Computed values

PBEsol run on InTe, isolated sheet, in the InSe lattice finished: electron affinity χ = 3.74 eV
r²SCAN run on SnInBiTe4, isolated sheet (remark: doubtful) finished: electron affinity χ = 4.90 eV
LDA run on SnS, isolated sheet, in the SnSe lattice finished: electron affinity χ = 3.75 eV
WC run on Sb2Te3, sheet finished: electron affinity χ = 4.24 eV
LDA run on Sb2S3, isolated sheet, +1.6% uniaxial strain along the shortest lattice vector finished: electron affinity χ = 4.55 eV
r²SCAN run on As2Te3, isolated sheet finished: electron affinity χ = 4.21 eV
PBEsol+D3(BJ) run on AsSbSeTe2, isolated sheet (remark: doubtful) finished: electron affinity χ = 4.67 eV
PBEsol run on ordered InSe0.5S0.5, isolated sheet (remark: doubtful) finished: electron affinity χ = 4.36 eV
rev-vdW-DF2 run on GeSb2Se4, sheet (remark: doubtful) finished: electron affinity χ = 4.97 eV
HSE12 run on Sn2SeTe, sheet finished: electron affinity χ = 3.42 eV
LDA run on Sn4Se3Te, sheet, +0.75% biaxial strain in its plane finished: electron affinity χ = 3.69 eV
PBEsol run on TiS2, isolated sheet, +3% in-plane biaxial strain finished: electron affinity χ = 5.72 eV
PBE0@PBE run on InSe, sheet, -0.8% uniaxial strain along a shortest lattice vector finished: electron affinity χ = 3.84 eV
HSE06@PBE run on Sn3TeSeS4, sheet (remark: doubtful) finished: electron affinity χ = 4.85 eV
r²SCAN run on ordered W0.5Mo0.5O3, isolated sheet (remark: doubtful) finished: electron affinity χ = 7.58 eV
WC run on WMoS3Se, isolated sheet, in-plane uniaxial ε = +1%, ⊥ shortest lattice translation (remark: doubtful) finished: electron affinity χ = 4.29 eV
PBEsol run on As5P, isolated sheet (remark: doubtful) finished: electron affinity χ = 3.85 eV
PBEsol run on Sn2GeSe6, isolated sheet finished: electron affinity χ = 5.45 eV
HSE06 run on TiSn3Se8, isolated sheet, in-plane uniaxial ε = +1.5%, ⊥ shortest lattice translation finished: electron affinity χ = 5.74 eV
HSE06@PBE run on HfO2, isolated sheet finished: electron affinity χ = 2.29 eV
HSEsol run on ScGeBiTe4, isolated sheet, +1% in-plane biaxial strain (remark: doubtful) finished: electron affinity χ = 5.08 eV
HSE06 run on ZrNI, isolated sheet finished: electron affinity χ = 3.55 eV
LDA run on ordered HfS0.5Se1.5, isolated sheet finished: electron affinity χ = 5.29 eV
HSEsol run on InSiTe3, isolated sheet finished: electron affinity χ = 4.32 eV